Q: What does harmonic transition-state theory on r2SCAN+rVV10//rev-vdW-DF2 give for the reaction CCHCHCHC* → CHCHC* + CHC* on Rh(211) precovered with 5.6 O per nm² (1.07 nm² cell) (remark: the same calculation in rev-vdW-DF2 missed its lab check on clean surfaces' barriers; the layer rearranges into a higher form than its reference, and a lower one may exist; the search may have missed a lower arrangement of the layer; the slab's lower magnetic state isn't used)?
A: The log10(k_f/s⁻¹) at 200 °C is -3.8, the log10(k_f/s⁻¹) at 300 °C is -0.8, the log10(k_f/s⁻¹) at 400 °C is 1.3 and the common logarithm of the rate constant of the back reaction in s⁻¹ per site, at 300 °C and unit coverages is 5.1.

Task: estimate the harmonic transition-state theory on optB88-vdW//rev-vdW-DF2 result for the reaction Ir(C2H4)2(Cp)* → Ir(C2H4)(Cp)* + C2H4* on Si-terminated IrSi(011) (axes b < a < c) (remark: the same calculation in rev-vdW-DF2 missed its lab check on barriers; the saddle has no imaginary mode on a rigid slab).
Answer: log10(k_f/s⁻¹) at 200 °C 8.8, log10(k_f/s⁻¹) at 300 °C 10.0, log10(k_f/s⁻¹) at 400 °C 10.9, common logarithm of the rate constant of the back reaction in s⁻¹ per site, at 300 °C and unit coverages -0.2 and log10 of the reactive uptake coefficient per gas-surface collision at T = 300 °C 0.0

Q: What does harmonic transition-state theory on RPBE//rev-vdW-DF2 give for Al(CH₃)I₂* dissociation to Al(CH₃)I* + I* at the (110) surface of molybdenum (remark: a bond is so stretched that an adsorbate may be little more than its pieces; a pose with a barely broken bond is lower)?
A: The log10(k_f/s⁻¹) at 200 °C is 11.1, the log10(k_f/s⁻¹) at 300 °C is 11.3 and the log10(k_f/s⁻¹) at 400 °C is 11.5.

Q: What does harmonic transition-state theory on rev-vdW-DF2 give for the reaction CuCl* + Al* → AlCl* + Cu* on Al/Cu-terminated η2-CuAl(001) (axes b < c < a) (remark: this method missed its lab check on barriers; the saddle is only one stage's, and another may be higher; DFT didn't follow the whole path)?
A: The log10 of the site-normalized forward rate constant in s⁻¹ at unit coverages, 200 °C is 5.8, the log10 of the site-normalized forward rate constant in s⁻¹ at unit coverages, 300 °C is 7.1, the log10 of the site-normalized forward rate constant in s⁻¹ at unit coverages, 400 °C is 7.9 and the common logarithm of the rate constant of the back reaction in s⁻¹ per site, at 300 °C and unit coverages is 9.8.

Q: What does harmonic transition-state theory on RPBE//rev-vdW-DF2 give for the elementary step (CH₃)₃CNH₂* → CH₃C(CH₂)(CH₃)NH₂* + H* on CH₂CHCH₂-covered Ir(111) with 2.9 preadsorbed CH₂CHCH₂ per nm² (1.03 nm² cell) (remark: may be too fast, as any rise to the separated fragments isn't counted; the reactant is unbound in this method, so this means little)?
A: The log10(k_f/s⁻¹) at 200 °C is 2.8, the log10(k_f/s⁻¹) at 300 °C is 4.5 and the log10(k_f/s⁻¹) at 400 °C is 5.7.

Task: estimate the harmonic transition-state theory on optB88-vdW//rev-vdW-DF2 result for Si₃H₈* dissociation to SiH₃SiH₂SiH₂* and H* on the Ni/Si-terminated NiSi(111) surface at a preadsorbed PF₃ coverage of 2.6 nm⁻² (1.16 nm² cell) (remark: the same calculation in rev-vdW-DF2 missed its lab check on clean surfaces' barriers; an adsorbed state may be short-lived).
Answer: log10(k_f/s⁻¹) at 200 °C 9.5, log10(k_f/s⁻¹) at 300 °C 10.1 and log10(k_f/s⁻¹) at 400 °C 10.5

Q: What does harmonic transition-state theory on rev-vdW-DF2 give for the reaction Al(CH3CH(CH2)CH3)2* → Al(CH3CH(CH2)CH3)* + CH3CH(CH2)CH3* on Al-terminated Ni2Al3(10-11) (remark: this method missed its lab check on barriers; the saddle has no imaginary mode on a rigid slab)?
A: The log10(k_f/s⁻¹) at 200 °C is 11.0, the log10(k_f/s⁻¹) at 300 °C is 11.2, the log10(k_f/s⁻¹) at 400 °C is 11.4 and the common logarithm of the rate constant of the back reaction in s⁻¹ per site, at 300 °C and unit coverages is 5.5.

Task: estimate the harmonic transition-state theory on r2SCAN+rVV10//rev-vdW-DF2 result for SiIN(C(CH₃)(NCH₃))(CH₃)* → Me-amd* + SiI* on the Co/Si-terminated CoSi₂(110) surface (Me-amd: N,N'-dimethylacetamidinate) (remark: the same calculation in rev-vdW-DF2 missed its lab check on barriers).
Answer: log10(k_f/s⁻¹) at 200 °C 10.2, log10(k_f/s⁻¹) at 300 °C 10.7, log10(k_f/s⁻¹) at 400 °C 11.1 and common logarithm of the rate constant of the back reaction in s⁻¹ per site, at 300 °C and unit coverages 3.0

Q: What does harmonic transition-state theory on optB88-vdW//rev-vdW-DF2 give for the elementary step HCOOH* → HCOO* + H* on the Ru(101̄5) surface precovered by 1.2 chd nm⁻² (1.69 nm² cell, chd: 1,3-cyclohexadiene) (remark: the same calculation in rev-vdW-DF2 missed its lab check on clean surfaces' barriers)?
A: The log10(k_f/s⁻¹) at 200 °C is 11.9, the log10(k_f/s⁻¹) at 300 °C is 12.3, the log10(k_f/s⁻¹) at 400 °C is 12.5 and the common logarithm of the rate constant of the back reaction in s⁻¹ per site, at 300 °C and unit coverages is 0.1.

Task: estimate the harmonic transition-state theory on r2SCAN+rVV10//rev-vdW-DF2 result for the reaction Ru(C6H6)(chd)* → Ru(C6H6)* + chd* on Al-terminated RuAl(100) precovered with 1.9 CH3CH(CH2)CH3 per nm² (1.61 nm² cell, chd: 1,3-cyclohexadiene) (remark: the same calculation in rev-vdW-DF2 missed its lab check on clean surfaces' barriers; no saddle, and the path may rise further; may be too fast, as any rise to the separated fragments isn't counted).
Answer: log10(k_f/s⁻¹) at 200 °C -20.2, log10(k_f/s⁻¹) at 300 °C -14.5, log10(k_f/s⁻¹) at 400 °C -10.4 and log₁₀ of the reaction probability per gas-surface collision at 300 °C, without blocking by the layer -26.8

Q: What does harmonic transition-state theory on optB88-vdW//rev-vdW-DF2 give for the reaction NbH3Cp2* → NbH2Cp2* + H* on Si-terminated NbSi2(10-12) precovered with 4.9 I per nm² (2.05 nm² cell) (remark: the same calculation in rev-vdW-DF2 missed its lab check on clean surfaces' barriers; the surface itself rearranges; may be too fast, as any rise to the separated fragments isn't counted)?
A: The log10(k_f/s⁻¹) at 200 °C is 5.7, the log10(k_f/s⁻¹) at 300 °C is 6.9 and the log10(k_f/s⁻¹) at 400 °C is 7.9.

Task: estimate the harmonic transition-state theory on rev-vdW-DF2 result for the Si₂H₆* → 2 SiH₃* step on the Si-terminated Mo₃Si(110) surface at a precoverage of 3.7 PF₃ per nm² (1.35 nm² cell) (remark: this method missed its lab check on clean surfaces' barriers; the layer rearranges into a higher form than its reference, and a lower one may exist; the saddle is mainly another motion than the bond's breaking).
Answer: log10(k_f/s⁻¹) at 200 °C 10.9, log10(k_f/s⁻¹) at 300 °C 11.1, log10(k_f/s⁻¹) at 400 °C 11.3, common logarithm of the rate constant of the back reaction in s⁻¹ per site, at 300 °C and unit coverages 5.9 and log₁₀ of the reaction probability per gas-surface collision at 300 °C, without blocking by the layer 0.0

Task: estimate the harmonic transition-state theory on optB88-vdW//rev-vdW-DF2 result for the reaction Si3H8* → SiH3SiH2* + SiH3* on Si-terminated tetragonal MoSi2(112) precovered with 4.0 N(CH3)2 per nm² (1.24 nm² cell) (remark: the same calculation in rev-vdW-DF2 missed its lab check on clean surfaces' barriers; only an estimate, as no saddle converged).
Answer: log10(k_f/s⁻¹) at 200 °C -6.7, log10(k_f/s⁻¹) at 300 °C -3.6, log10(k_f/s⁻¹) at 400 °C -1.3 and log₁₀ of the reaction probability per gas-surface collision at 300 °C, without blocking by the layer -15.4

Q: What does harmonic transition-state theory on RPBE//rev-vdW-DF2 give for the reaction Sc(cyclo[CCHCHCHCH])Cp2* → ScCp2* + cyclo[CCHCHCHCH]* on Sc/Si-terminated ScSi(010) (axes c < a < b) (remark: an adsorbate's ring lies on the surface, and has nearly left its metal; the saddle has no imaginary mode on a rigid slab; the barrier may be too low, as DFT didn't follow the whole path)?
A: The log10(k_f/s⁻¹) at 200 °C is 5.8, the log10(k_f/s⁻¹) at 300 °C is 7.1 and the log10(k_f/s⁻¹) at 400 °C is 8.0.

Task: estimate the harmonic transition-state theory on rev-vdW-DF2 result for the surface reaction SiH(CH₃)₃_ads → SiH(CH₃)₂_ads + CH₃_ads over Pt(111) (remark: this method missed its lab check on barriers; it probably has a faster way to split).
Answer: log10(k_f/s⁻¹) at 200 °C 2.0, log10(k_f/s⁻¹) at 300 °C 3.7, log10(k_f/s⁻¹) at 400 °C 4.9, common logarithm of the rate constant of the back reaction in s⁻¹ per site, at 300 °C and unit coverages -4.6 and log10 of the reactive uptake coefficient per gas-surface collision at T = 300 °C -7.1

Q: What does harmonic transition-state theory on rev-vdW-DF2 give for the reaction cyclo[CH₂CH₂CH₂CHCH]* → cyclo[CH₂CH₂CHCHCH]* + H* on Al-terminated D023-ZrAl₃(110) (remark: this method missed its lab check on barriers)?
A: The log10(k_f/s⁻¹) at 200 °C is 3.2, the log10(k_f/s⁻¹) at 300 °C is 4.9, the log10(k_f/s⁻¹) at 400 °C is 6.1, the common logarithm of the rate constant of the back reaction in s⁻¹ per site, at 300 °C and unit coverages is 4.5 and the log10 of the reactive uptake coefficient per gas-surface collision at T = 300 °C is -4.3.

Task: estimate the harmonic transition-state theory on RPBE//rev-vdW-DF2 result for SiH₃Cl* dissociation into SiH₂Cl* and H* on the Si-terminated (112) surface of tetragonal WSi₂ with 6.4 preadsorbed Br atoms per nm² (1.24 nm² cell) (remark: the surface itself rearranges; the layer has a lower arrangement that the search missed; the layer rearranges into a higher form than its reference, and a lower one may exist; the reactant is unbound in this method, so this means little).
Answer: log10(k_f/s⁻¹) at 200 °C -7.1, log10(k_f/s⁻¹) at 300 °C -3.7 and log10(k_f/s⁻¹) at 400 °C -1.4

Q: What does harmonic transition-state theory on rev-vdW-DF2 give for cleavage of hydrogen from surface-bound SiH₃CH₃, with SiH₂CH₃ and H both staying adsorbed, on Mo₅Si₃(110) terminated by silicon (remark: this method missed its lab check on barriers; the barrier may be too low, as DFT didn't follow the whole path; it probably has a faster way to split)?
A: The log10(k_f/s⁻¹) at 200 °C is 12.7, the log10(k_f/s⁻¹) at 300 °C is 12.7, the log10(k_f/s⁻¹) at 400 °C is 12.7, the common logarithm of the rate constant of the back reaction in s⁻¹ per site, at 300 °C and unit coverages is 6.6 and the log10 of the reactive uptake coefficient per gas-surface collision at T = 300 °C is 0.0.

Q: What does harmonic transition-state theory on RPBE//rev-vdW-DF2 give for the reaction AlH3(N(CH3)3)* → AlH3* + N(CH3)3* on Al/Rh-terminated RhAl(110) precovered with 15.8 Al per nm² (1.01 nm² cell) (remark: the surface itself rearranges; an adsorbed state may be short-lived; the barrier may be too high, as the path starts above the reactants' lowest state; may be too fast, as any rise to the separated fragments isn't counted)?
A: The log10(k_f/s⁻¹) at 200 °C is 7.6, the log10(k_f/s⁻¹) at 300 °C is 8.6 and the log10(k_f/s⁻¹) at 400 °C is 9.3.

Task: estimate the harmonic transition-state theory on RPBE//rev-vdW-DF2 result for the reaction TaCpN* → Ta(Cp)* + N* on N-terminated ε-TaN(10-11) (remark: the saddle has no imaginary mode on a rigid slab).
Answer: log10(k_f/s⁻¹) at 200 °C 3.1, log10(k_f/s⁻¹) at 300 °C 4.8, log10(k_f/s⁻¹) at 400 °C 6.0 and common logarithm of the rate constant of the back reaction in s⁻¹ per site, at 300 °C and unit coverages 9.3

Q: What does harmonic transition-state theory on rev-vdW-DF2 give for the dissociation of adsorbed SiH₂I₂ into adsorbed SiH₂I and I on the Cl-covered, Si-terminated NiSi₂(111) surface (8.7 Cl nm⁻²) (1.15 nm² cell) (remark: this method missed its lab check on clean surfaces' barriers; the surface itself rearranges; the barrier may be too high, as the path starts above the reactants' lowest state; the layer rearranges into a higher form than its reference, and a lower one may exist)?
A: The log10(k_f/s⁻¹) at 200 °C is -14.0, the log10(k_f/s⁻¹) at 300 °C is -9.6 and the log10(k_f/s⁻¹) at 400 °C is -6.4.

Q: What does harmonic transition-state theory on rev-vdW-DF2 give for the Hf(CH₃)₂* fragmentation step giving Hf(CH₃)* + CH₃* on a HfN(100) slab with an Hf/N mixed termination (remark: this method missed its lab check on barriers)?
A: The log10(k_f/s⁻¹) at 200 °C is -1.3, the log10(k_f/s⁻¹) at 300 °C is 1.2, the log10(k_f/s⁻¹) at 400 °C is 3.0 and the common logarithm of the rate constant of the back reaction in s⁻¹ per site, at 300 °C and unit coverages is 8.4.

Task: estimate the harmonic transition-state theory on RPBE//rev-vdW-DF2 result for Al(CH₃)₂Cl* → Al(CH₃)Cl* + CH₃* on Al/Ni-terminated NiAl(110) with 22.4 Ni/nm² preadsorbed (0.94 nm² cell) (remark: the surface itself rearranges; the program warned about an electronic state; the layer rearranges into a higher form than its reference, and a lower one may exist; may be too fast, as any rise to the separated fragments isn't counted).
Answer: log10(k_f/s⁻¹) at 200 °C 4.8, log10(k_f/s⁻¹) at 300 °C 6.2 and log10(k_f/s⁻¹) at 400 °C 7.1

Task: estimate the harmonic transition-state theory on RPBE//rev-vdW-DF2 result for the reaction Ru(acac)2(CO)2* → Ru(acac)(CO)2* + acac* on Ru/Si-terminated CsCl-type RuSi(110) (acac: acetylacetonate) (remark: DFT didn't follow the whole path; the reactant is unbound in this method, so this means little).
Answer: log10(k_f/s⁻¹) at 200 °C 5.2, log10(k_f/s⁻¹) at 300 °C 6.7 and log10(k_f/s⁻¹) at 400 °C 7.8